ordered Sc$_{0.6}$Ga$_{0.4}$N (C2/m, No. 12); PET-MAD-S 1.6 (machine-learned potential); formation energy -1.37 eV/atom
W2NbCN2 (Cm), Cm order with 67% unlike pairs; TPSS (remark: doubtful: it includes the strain energy of another functional's geometry); formation energy -0.37 eV/atom